[r²SCAN] orthorhombic Cu4Zr3Si4 (space group Immm): crystallographic density D_x = 6.51 g/cm³, cohesion energy = 5.29 eV atom⁻¹, electronic DOS g(E_F) = 0.436 per eV per atom
[r2SCAN+rVV10] monoclinic ZrScTe4 (space group P2/m): crystallographic density D_x = 5.86 g/cm³, formation energy with respect to competing phases = 63 meV per atom, cohesion energy = 4.45 eV atom⁻¹, electronic DOS g(E_F) = 0.36 per eV per atom
[r²SCAN] rhombohedral BaTiO3 (space group R3m): crystallographic density D_x = 5.94 g/cm³, formation energy with respect to competing phases = -41 meV per atom, cohesion energy = 6.46 eV atom⁻¹; vs expt.: BaTiO3 (phase not stated): density = 5.9 g/cm³ (described as isotropic)
[GGA-PBE] Cs2Pt2Ge (space group Immm): crystallographic density D_x = 5.05 g/cm³, cohesion energy = 3.48 eV atom⁻¹, electronic DOS g(E_F) = 0.61 per eV per atom
[r2SCAN+rVV10] tetragonal Ru4CsAs3 (space group P4/mmm): crystallographic density D_x = 7.63 g/cm³, formation energy with respect to competing phases = 162 meV per atom, cohesion energy = 4.82 eV atom⁻¹, electronic DOS g(E_F) = 0.98 per eV per atom
[r²SCAN] ThIrGe2 (space group Immm): crystallographic density D_x = 11.81 g/cm³, formation energy with respect to competing phases = -40 meV per atom, cohesion energy = 6.07 eV atom⁻¹, electronic DOS g(E_F) = 0.34 per eV per atom
[GGA-PBE] tetragonal RuReBaP2 (space group I-4m2): crystallographic density D_x = 7.93 g/cm³, cohesion energy = 5.42 eV atom⁻¹, electronic DOS g(E_F) = 0.52 per eV per atom
[optB86b-vdW] Lu2CCl2 (space group R-3m): crystallographic density D_x = 7.15 g/cm³, formation energy with respect to competing phases = -42 meV per atom